With r2SCAN meta-GGA, we obtain for Y4ZrN5 (#87) an Y 4d contribution to N(EF) in states per eV per Y atom of 0.21, a Zr 4d contribution to N(EF) in states per eV per Zr atom of 0.32 and a N 2p contribution to N(EF) in states per eV per N atom of 0.053.
Calculations on Y10NiAl3 (#194) with r2SCAN meta-GGA yield an Y 4d contribution to N(EF) in states per eV per Y atom of 0.77, a Ni 3d contribution to N(EF) in states per eV per Ni atom of 0.25 and an Al 3p contribution to N(EF) in states per eV per Al atom of 0.31.
With r2SCAN meta-GGA, we obtain for Mg3In5Ga3 (#189) an In 5s contribution to N(EF) in states per eV per In atom of 0.084, an In 5p contribution to N(EF) in states per eV per In atom of 0.43, a Ga 4s contribution to N(EF) in states per eV per Ga atom of 0.075 and a Ga 4p contribution to N(EF) in states per eV per Ga atom of 0.33.
Calculations on Sr5Al2Si7 (#12) with r2SCAN meta-GGA yield a Sr 4d contribution to N(EF) in states per eV per Sr atom of 0.39, an Al 3p contribution to N(EF) in states per eV per Al atom of 0.21 and a Si 3p contribution to N(EF) in states per eV per Si atom of 0.21.
With r2SCAN meta-GGA, we obtain for PdAu2Bi (#123) a Pd 4d contribution to N(EF) in states per eV per Pd atom of 0.26, an Au 5d contribution to N(EF) in states per eV per Au atom of 0.085, a Bi 6s contribution to N(EF) in states per eV per Bi atom of 0.035 and a Bi 6p contribution to N(EF) in states per eV per Bi atom of 0.46.
Calculations on Sr3Ga2TaO9 (#164) with r2SCAN meta-GGA yield a Sr 4d contribution to N(EF) in states per eV per Sr atom of 0.023, a Ga 4s contribution to N(EF) in states per eV per Ga atom of 0.001, a Ga 4p contribution to N(EF) in states per eV per Ga atom of 0.004, a Ta 5d contribution to N(EF) in states per eV per Ta atom of 0.003 and an O 2p contribution to N(EF) in states per eV per O atom of 0.32.
With r2SCAN+rVV10, we obtain for BaAg2GaSe4 (#23) an Ag 4d contribution to N(EF) in states per eV per Ag atom of 0.30, a Ba 5d contribution to N(EF) in states per eV per Ba atom of 0.064, a Ga 4s contribution to N(EF) in states per eV per Ga atom of 0.004, a Ga 4p contribution to N(EF) in states per eV per Ga atom of 0.047 and a Se 4p contribution to N(EF) in states per eV per Se atom of 0.55.
Calculations on Fe2PtO (#5) with r2SCAN meta-GGA yield a Fe 3d contribution to N(EF) in states per eV per Fe atom of 0.35, a Pt 5d contribution to N(EF) in states per eV per Pt atom of 0.19 and an O 2p contribution to N(EF) in states per eV per O atom of 0.063.